{"formula": "diamond cubic Si", "sg": "Fd-3m", "case": "Se on Si's site next to a vacancy of Si, charge +1, spin 1/2, about Cs symmetry, nucleus: Si with 4 Si at 2.35 to 2.36 Å, 5.89 Å from the atom with the most spin", "xc": "PBEsol on HSE06 geometries", "remark": "the isotropic part lacks core polarization", "isotropic ²⁹Si hyperfine parameter A_iso [MHz]": -12.7, "anisotropic ²⁹Si hyperfine constant b (A∥ = a + 2b) [MHz]": -1.58}